DFT results

(10-10) wurtzite cadmium monosulfide surface, 7.1 Å thick film by revPBE+D3(BJ) -> electron affinity 3.99 eV; vs lab value: CdS (P63mc): electron affinity = 4.5 eV (n-type)